DFT results

Q: What does r2SCAN give for pseudowollastonite-type BaGeO3?
A: The ΔE_f is -2.50 eV per atom.

Task: estimate the optB86b-vdW result for SnH6C2P2O6 (space group P63).
Answer: calculated density 2.42 g/cc and energy relative to competing phases 12 meV per atom

Task: estimate the r2SCAN+D4 result for UVO3(AsO4)(SeO4) (space group P-1).
Answer: V/N 16.1 Å³/atom

Q: What does r2SCAN give for tungsten nitride (W31N48) (space group P-31m)?
A: The ΔE_f is -0.47 eV per atom.